{"formula": "rock salt NpS", "case": "(001) biaxial strain, ε∥ = +2.4%, ε⊥ = 0", "xc": "PBEsol", "calculated bandgap energy [eV]": 0.00}
{"formula": "Rb2PbHfSe4", "sg": "P2/m", "xc": "PBEsol", "directionally averaged hole effective mass (harmonic mean) [mₑ]": 0.344, "modulus of rigidity (Hill average) [GPa]": 22.54, "Hill Young's modulus EH [GPa]": 56.44, "ν_VRH": 0.252, "longitudinal sound velocity vl (polycrystalline) [km s⁻¹]": 3.328}
{"formula": "Zr4Co5Ag3Sn4", "sg": "No. 215", "xc": "PBEsol", "remark": "doubtful", "net magnetization [μB per atom]": 0.17}
{"formula": "Ti2CoCu", "sg": "No. 123", "xc": "PBEsol", "average DOS within approximately ±0.2 eV of the Fermi level [states/eV per atom]": 1.240, "mean Fermi speed [10⁵ m/s]": 2.236, "spin polarisation in the vicinity of the Fermi level [%]": 4.36, "modulus of rigidity (Hill average) [GPa]": 33.97, "Hill Young's modulus EH [GPa]": 95.23, "stiffness matrix element C11 [GPa]": 186.1}